First-principles data

When a Ti$_{6}$Rh$_{7}$Al$_{16}$(100) slab [Fm$\bar{3}$m] (terminated by a half-occupied layer of Rh, with Ti beneath) is calculated with r²SCAN, the specific surface energy is 1.97 J/m2. When the (101) surface of Ni3Pt4Sn [I4/mmm] (ending in half a plane of Sn over Pt) is calculated with r²SCAN, the specific surface energy is 1.94 J/m2.